Simulation summary

tetragonal BiSr2Ba2SbO [I4mm, no. 107]
functional: DFT-r2SCAN
powder d_eff: 4.41 pm/V
largest second-harmonic generation d coefficient for all-parallel polarisations: 10.0 pm/V
Miller's delta: 0.013 pm/V

monoclinic MgMo2O7 (magnesium molybdenum oxide) [P21, no. 4]
functional: DFT-r2SCAN
powder d_eff: 0.94 pm/V
largest second-harmonic generation d coefficient for all-parallel polarisations: 1.66 pm/V
Miller's delta: 0.120 pm/V